Computed values

At the HSEsol level, lead incorporated on the indium sublattice (PbIn) in a sheet of InSbSe3 (dopant: Pb, 25%) shows a theoretical energy of the lowest unoccupied state relative to the highest occupied state of 0.000 eV.